CaBaSiSeS3 [Pnma] by r²SCAN+U, at the excited state's structure → depth of Eu²⁺'s 5d level below the conduction band 0.55 eV